Computed values

Calculations on HgCd2F6 in P-3m1 with r2SCAN+rVV10 yield an atomic volume of 13.2 Å3/atom. Calculations on Ba2Nb5HO9 in P4/mmm with r²SCAN yield an atomic volume of 12.6 Å3/atom. With HSE, we obtain for InB3O5 in P212121 an atomic volume of 13.2 Å3/atom. Calculations on pyrochlore-type Sr2Bi2O7 with r²SCAN yield an atomic volume of 15.2 Å3/atom. Calculations on InBS3 in R-3c with r2SCAN+rVV10 yield an atomic volume of 19.5 Å3/atom. With r²SCAN, we obtain for CaNi7Pt48Zn7Sn in F-43m an atomic volume of 14.8 Å3/atom. With r²SCAN, we obtain for Ni7Ge3 in C2/c an atomic volume of 11.5 Å3/atom. Calculations on Ba3Ga4O9 in P-1 with HSE yield an atomic volume of 16.8 Å3/atom.